Crystal & Space group & System & Functional & Result \\
\hline
In4Al3P6Sb & R3m & - & B3PW91 & theoretical min. direct gap 1.512 eV \\
Al$_6$AsN$_5$ & Cm & - & DFT-PBEsol & theoretical min. direct gap 1.060 eV \\
MgSn$_3$O$_4$ & I4mm & - & r2SCAN+D3(BJ) & theoretical min. direct gap 2.240 eV \\
CsInSe$_2$ & C2/c & - & DFT (r2SCAN) & theoretical min. direct gap 2.533 eV \\
CsNO$_2$ (cesium nitrite) & P3$_1$21 & - & revM06 & theoretical min. direct gap 6.718 eV \\
Na$_2$MgI$_4$ & Cmmm & - & DFT-PBEsol & theoretical min. direct gap 3.432 eV \\
PbH$_3$BrClF & Pnma & at the lattice parameters of SnH$_3$BrClF & HSE06+D3(BJ) & theoretical min. direct gap 4.034 eV; hole conductivity effective mass (directional harmonic mean) 2.570 m_e \\
B2PAs & P3m1 & +2.4% biaxial strain in the (0001) plane & HSE06@PBE & theoretical min. direct gap 2.788 eV \\
Ba2TiO3F2 & P4/nmm & - & PBEsol0 & theoretical min. direct gap 5.246 eV \\
Mg3Cd2ZnTe6 & P3m1 & - & M06-SX & theoretical min. direct gap 2.102 eV \\
Se$_2$Br & C2/m & at the lattice parameters of Se$_2$Cl & B1WC & theoretical min. direct gap 1.633 eV \\
C$_2$H$_7$NS & Cc & - & TASK & theoretical min. direct gap 5.454 eV \\